Simulation summary

Compound  Symmetry  Case  Functional  Remark  Result  lab value
In3Al2P5  C2/m  (110) facet, thickness t = 14.1 Å  DFT-PBEsol  -  near-Fermi-level density of states (DOS, window half-width ≈ 0.2 eV) 0.383 states/eV per atom  -
HfIn2  -  (010) film, thickness ≈ 14 Å, Sn substituted for the outermost In  DFT (r2SCAN)  -  near-Fermi-level density of states (DOS, window half-width ≈ 0.2 eV) 0.427 states/eV per atom  -
Hf3MoC2Si2  P3m1  neutral C vacancy (next to 6 Hf), 32-atom cell  DFT (r2SCAN)  -  near-Fermi-level density of states (DOS, window half-width ≈ 0.4 eV) 0.350 states/eV per atom  -
La4Y2Sn3N2  Imm2  -  hybrid DFT (HSE06)  doubtful: it includes the strain energy of another functional's geometry  E_f -1.13 eV per atom  -
TaRu6Ga5  Cmmm  (010) facet, thickness t = 19.2 Å  rMS-RPBEl  -  calculated bandgap energy 0.00 eV  -
Ni5Au4  I4/mmm  -  MACE-MPA-0 (machine-learned potential)  -  E_f 0.10 eV per atom  -
NiPtO3  R-3  -  r²SCAN+rVV10  not the ground state; doubtful: it includes the strain energy of another functional's geometry  E_f -0.88 eV per atom  -
Sc4Rh2Ga  R-3m  (0001) surface, 7.3 Å film  DFT-PBEsol  -  near-Fermi-level density of states (DOS, window half-width ≈ 0.2 eV) 0.570 states/eV per atom  -
SiGe  C2/m  -  DFT-PBEsol  -  calculated bandgap energy 0.43 eV  Si0.5Ge0.5 (alloy, amorphous): optical gap 1.43 eV (film, hydrogenated a-Si,Ge:H, about 50 at.% Ge, magnetron sputtered, Tauc plot)
La3Bi2Te  P-3m1  -  hybrid DFT (HSE06)  -  calculated bandgap energy 0.00 eV  -
TiPd3  I4/mmm  Pd-site Cu (site 2 of 2), site fraction 1/24  hybrid DFT (HSE06)  -  near-Fermi-level density of states (DOS, window half-width ≈ 0.4 eV) 0.328 states/eV per atom  -
Zr2N2O  I4/mmm  neutral Zr self-interstitial, pure-element reservoirs, 25-atom supercell  SevenNet-0+D3(BJ) (machine-learned potential)  -  formation enthalpy 0.20 eV  -
Zn3SeTe2  P6_3mc  -  DFT (LDA)  doubtful: it includes the strain energy of another functional's geometry  E_f -0.32 eV per atom  -
InGa4P2As3  I-4m2  -  PET-OMat-S (machine-learned potential)  -  isotropic shear modulus μ (Hill approximation) 37.03 GPa; polycrystalline Young's modulus (Hill) 92.68 GPa; C11 118.9 GPa; C12 22.57 GPa; C13 44.93 GPa; C33 96.96 GPa  -
Mg2WO5  Cmcm  O-site N (3-fold site), site fraction 1/30  DD-r²SCANH  -  calculated largest energy gap near the Fermi level 4.359 eV; calculated gap between the highest occupied and lowest unoccupied levels 4.359 eV; M_tot per cell 1 Bohr magnetons; largest single-site spin moment (m_max) 0.703 Bohr magnetons  -
Cd3Zn2Te3Se2  Cm  -  Stillinger-Weber (force field)  -  isotropic shear modulus μ (Hill approximation) 24.35 GPa; polycrystalline Young's modulus (Hill) 63.29 GPa; highest Γ-point phonon frequency of the simulation cell 306.2 cm⁻¹; formation energy referenced to the Cm phases of Cd3Zn2Se5 and Cd3Zn2Te5 28.44 meV atom⁻¹; isotropic Poisson ratio (VRH) 0.300; polycrystalline longitudinal sound velocity 3.847 km/s  -
NbWAlC  P-3m1  neutral C vacancy (next to 6 W), 32 atoms per supercell  optB88-vdW  -  near-Fermi-level density of states (DOS, window half-width ≈ 0.4 eV) 0.371 states/eV per atom  -
MgHfCuZn  F-43m  (110) facet, thickness t = 9.0 Å  MACE-MPA-0 (machine-learned potential)  -  surface energy γ 1.24 J/m²  -
Hf2ZrRh  P4/mmm  neutral Hf-on-Rh antisite, pure-element reservoirs, 32-atom supercell  DFT-PBEsol  -  formation enthalpy 2.78 eV  -
Ba3CaRh8In4  R-3m  -  SevenNet-l3i5 (machine-learned potential)  -  C44 4.34 GPa; highest Γ-point phonon frequency of the simulation cell 218.6 cm⁻¹; formation energy referenced to the R-3m phases of BaRh2In and CaRh2In 9.223 meV atom⁻¹; isotropic Poisson ratio (VRH) 0.388  -
TaMoNiAl  F-43m  (110) facet, thickness t = 8.7 Å  EAM (force field)  -  surface energy γ 1.52 J/m²  -
AlB2-type zirconium diboride  -  Zr-site W, site fraction 1/8  rev-vdW-DF2  -  near-Fermi-level density of states (DOS, window half-width ≈ 0.4 eV) 0.179 states/eV per atom  -
Na3LuCl6  R-3  (11-20) facet, thickness t = 14.0 Å  HSEsol  -  conduction band minimum below the vacuum level 2.14 eV  -
TiWMoAl  F-43m  (110) facet, thickness t = 6.6 Å  EAM (force field)  -  surface energy γ 1.63 J/m²  -